Computed values

crystal & case & theory & remark & initial-state Ga 1s core-level shift (CLS) from the mean Ga binding energy in the defect-free film [eV] & initial-state gallium 1s core-electron binding energy minus that of the same atom without the defect [eV] \\
\hline
glassy Ga$_{2}$O$_{3}$ & Ga atom (with a share of the trapped electrons; neighbours O at 1.83, 1.89 and 1.95 Å; nearest metal Ga at 2.52 Å; 1.42 Å from the defect) at an O vacancy (charge 0; the missing O was bonded to 3 Ga; nearest metals Ga at 1.4 Å, Ga at 1.8 Å, Ga at 2.2 Å, Ga at 2.8 Å and Ga at 3.0 Å) & r2SCAN & not checked against measurements; a learned potential made the glass; with the core hole its sign may differ & 0.24 & 0.04 \\
amorphous In-Ga-O with In:Ga = 1:5 & Ga atom (bonded to 5 O; 3.56 Å from the defect) at an O vacancy (charge +2; the missing O was bonded to 3 Ga; nearest metals Ga at 1.6 Å, Ga at 2.4 Å, Ga at 3.1 Å, In at 3.3 Å and Ga at 3.6 Å) & r2SCAN & not checked against measurements; a learned potential made the glass; includes a lasting rearrangement of the glass; without the cell's charged background, about 0.2 eV higher per unit of positive charge; with the core hole its sign may differ & 0.08 & -0.07 \\
amorphous Ga-Zn-O with Ga:Zn = 2:1 & Ga atom (neighbours O at 1.81, 1.83, 1.89 and 1.92 Å; nearest metal Ga at 2.72 Å; 3.09 Å from the defect) at interstitial H (charge +1; as a hydroxyl; nearest metals Zn at 2.3 Å, Ga at 2.4 Å, Zn at 2.8 Å, Ga at 3.0 Å and Ga at 3.1 Å) & r2SCAN & not checked against measurements; a learned potential made the glass; without the cell's charged background, about 0.2 eV higher per unit of positive charge; with the core hole its sign may differ & 0.73 & 0.52 \\
amorphous Ga-Zn-O with Ga:Zn = 5:1 & Ga atom (bonded to 4 O; 3.23 Å from the defect) at an O vacancy holding one H (charge -1; as H on metal; the missing O was bonded to 2 Ga and 1 Zn; nearest metals Ga at 1.4 Å, Ga at 1.8 Å, Zn at 2.8 Å, Ga at 3.2 Å and Ga at 3.3 Å) & r2SCAN & not checked against measurements; a learned potential made the glass; metals trap two of the electrons; without the cell's charged background, about 0.2 eV higher per unit of positive charge; with the core hole its sign may differ & 0.18 & 0.05 \\
amorphous Ga-Zn-O with Ga:Zn = 1:1 & Ga atom (bonded to 4 O; 3.18 Å from the defect) at an O vacancy holding one H (charge +1; as H on metal; the missing O was bonded to 1 Ga and 2 Zn; nearest metals Zn at 1.6 Å, Zn at 1.9 Å, Ga at 2.8 Å, Ga at 3.2 Å and Ga at 3.4 Å) & r2SCAN & not checked against measurements; a learned potential made the glass; includes a lasting rearrangement of the glass; without the cell's charged background, about 0.2 eV higher per unit of positive charge; with the core hole its sign may differ & 0.03 & -0.03 \\
amorphous In-Ga-Zn oxide (In:Ga:Zn = 1:4:1) & Ga atom (bonded to 5 O; to 6 O without the defect; 2.18 Å from the defect) at an O vacancy holding one H (charge -1; as H on metal; the missing O was bonded to 1 In, 1 Ga and 2 Zn; nearest metals Zn at 1.9 Å, Zn at 2.0 Å, Ga at 2.2 Å, In at 2.2 Å and Ga at 3.4 Å) & r2SCAN & not checked against measurements; a learned potential made the glass; metals trap two of the electrons, and in HSE06 such forms are almost never as stable as charge +1; includes a lasting rearrangement of the glass; without the cell's charged background, about 0.2 eV higher per unit of positive charge; with the core hole its sign may differ & 0.37 & 0.02 \\
amorphous In-Ga-O with In:Ga = 1:2 & Ga atom (bonded to 5 O; 3.16 Å from the defect) at interstitial H (charge -1; as a hydroxyl; nearest metals Ga at 2.4 Å, In at 2.7 Å, Ga at 2.8 Å, Ga at 3.1 Å and Ga at 3.2 Å) & r2SCAN & not checked against measurements; a learned potential made the glass; metals trap two of the electrons, and in HSE06 such forms are almost never as stable as charge +1; includes a lasting rearrangement of the glass; without the cell's charged background, about 0.2 eV higher per unit of positive charge; with the core hole its sign may differ & 0.19 & 0.08 \\
amorphous In-Ga-O with In:Ga = 1:1 & Ga atom (bonded to 5 O; 3.98 Å from the defect) at an O vacancy (charge +2; the missing O was bonded to 3 In; nearest metals In at 2.7 Å, In at 2.7 Å, Ga at 2.8 Å, In at 2.9 Å and In at 3.2 Å) & r2SCAN & not checked against measurements; a learned potential made the glass; without the cell's charged background, about 0.2 eV higher per unit of positive charge; with the core hole its sign may differ & 0.25 & 0.11 \\
amorphous In-Ga oxide (In:Ga = 2:1) & Ga atom (bonded to 4 O; 3.32 Å from the defect) at an O vacancy holding one H (charge +1; as H on metal; the missing O was bonded to 4 In; nearest metals In at 2.1 Å, In at 2.1 Å, In at 2.4 Å, In at 2.5 Å and Ga at 3.4 Å) & r2SCAN & not checked against measurements; a learned potential made the glass; without the cell's charged background, about 0.2 eV higher per unit of positive charge; with the core hole its sign may differ & -0.14 & 0.04 \\
amorphous In-Ga-Zn oxide (In:Ga:Zn = 2:3:1) & Ga atom (bonded to 4 O; 3.94 Å from the defect) at an O vacancy (charge +2; the missing O was bonded to 2 Ga and 1 Zn; nearest metals Ga at 2.0 Å, Zn at 2.1 Å, Zn at 2.7 Å, Ga at 3.2 Å and Ga at 3.2 Å) & r2SCAN & not checked against measurements; a learned potential made the glass; includes a lasting rearrangement of the glass; without the cell's charged background, about 0.2 eV higher per unit of positive charge; with the core hole its sign may differ & -0.30 & 0.28 \\
glassy InGaZnO$_{4}$ & Ga atom (bonded to 4 O; 3.89 Å from the defect) at an O vacancy holding one H (charge -1; as H on metal; the missing O was bonded to 3 In and 1 Zn; nearest metals In at 2.1 Å, In at 2.1 Å, In at 2.4 Å, Zn at 2.4 Å and Zn at 3.0 Å) & r2SCAN & not checked against measurements; a learned potential made the glass; it may ionize in a larger cell; metals trap two of the electrons, and in HSE06 such forms are almost never as stable as charge +1; without the cell's charged background, about 0.2 eV higher per unit of positive charge; with the core hole its sign may differ & -0.03 & -0.12 \\